{"compound": "Ta2NbSi6", "space_group": "C222", "system": "(001) surface, 13.2 Å film", "method": "rev-vdW-DF2", "E_vac − EF [eV]": 4.56}
{"compound": "CoNi₂PdSi₈ (cobalt nickel palladium silicide)", "space_group": "#25", "method": "LDA", "density of electronic states g(E) within roughly 0.4 eV on either side of the Fermi level [states/eV per atom]": 0.229}
{"compound": "Ti-Ru-Ni-Al compound TiRuNiAl", "space_group": "#99", "system": "Sc at the Ti position, doped with 12.5% scandium", "method": "RPBE", "density of electronic states g(E) within roughly 0.4 eV on either side of the Fermi level [states/eV per atom]": 0.413}
{"compound": "LuOBiS₂", "space_group": "#129", "system": "two-dimensional structure, 2L", "method": "SevenNet-l3i5+D3(BJ) (machine-learned potential)", "cleaving energy [J m-2]": 0.72}
{"compound": "NaLiBa₆N₂ (sodium lithium barium nitride)", "space_group": "#187", "system": "neutral native Ba interstitial, 30 atoms per supercell", "method": "GGA-PBEsol", "maximum host-atom displacement Δr_max [angstrom]": 3.938}
{"compound": "HgPb₃SeTe₃", "space_group": "#38", "system": "neutral Te-site vacancy (next to 2 Hg and 4 Pb), relative to the pure elements, supercell of 32 atoms", "method": "GGA-PBEsol", "E_form [eV]": 1.45}
{"compound": "GeSn₂N₄", "space_group": "#11", "system": "(010)-oriented surface, 6.6 Å thick layer", "method": "GGA-PBEsol", "specific surface energy [J m-2]": 1.64}
{"compound": "wurtzite CdS", "space_group": "P63mc", "system": "(10-10) surface, 10.7 Å film", "experimental value": "bulk CdS (wurtzite, P63mc): band gap 2.45 eV (direct)", "method": "HSE06@PBE", "calculated electronic band gap [eV]": 2.37}
{"compound": "YGa₄AlN₆ (yttrium gallium aluminum nitride)", "space_group": "#8", "system": "neutral Ga-site vacancy (site 2 of 2), 36 atoms per supercell", "method": "PBE0@PBE", "remark": "doubtful", "calculated largest Eg near the Fermi energy [eV]": 1.887}
{"compound": "LaTaO₄ (lanthanum orthotantalate)", "space_group": "#12", "system": "(001)-oriented surface, 14.2 Å thick layer", "method": "GGA-PBEsol", "calculated electronic band gap [eV]": 3.47}
{"compound": "LiHS (lithium bisulfide)", "space_group": "#26", "system": "Sb at the S position (site 1 of 2), 1 of 8 replaced", "method": "r²SCAN", "net spin magnetisation per cell [μ_B]": 1, "largest single-site spin moment (m_max) [μ_B]": 0.334}
{"compound": "MgScB₄ (magnesium scandium boride)", "space_group": "#47", "system": "neutral antisite Sc on the Mg sublattice, relative to the pure elements, supercell of 24 atoms", "method": "LDA", "remark": "doubtful: it includes the strain energy of another functional's geometry", "E_form [eV]": -2.48}
{"compound": "NaMnH4", "space_group": "Cmmm", "system": "(010) surface, 13.5 Å film", "method": "GGA-PBEsol", "extent of the slab's atomic coordinates along the surface normal [angstrom]": 12.59, "minimum distance between any two atoms [angstrom]": 1.620}
{"compound": "In₂SeS", "space_group": "#160", "system": "two-dimensional structure, 1 layer thick", "method": "PBE+D3(BJ)", "remark": "doubtful", "EA [eV]": 4.56}
{"compound": "NaLaCd₄P₄ (sodium lanthanum cadmium phosphide)", "space_group": "#10", "system": "(100)-oriented surface, 7.0 Å thick layer", "method": "LDA", "ionisation energy [eV]": 4.58}
{"compound": "Hg3Al2S6", "space_group": "R3", "method": "r²SCAN", "unit cell dimension a [angstrom]": 6.993, "c-axis length [angstrom]": 19.14}